Crystal & System & Functional & Remark & ⁷¹Ga NMR quadrupolar coupling parameter C_Q [MHz] \\
\hline
low-density a-InGaZnO4 (ρ = 4.75 g/cm³) & Ga atom (bonded to 4 O at 1.83 to 1.87 Å) (the higher in coupling of 2 such), quenched structure 6, no defects & r2SCAN with semicore states & such values missed their lab check; a learned potential made the glass & 18.6 \\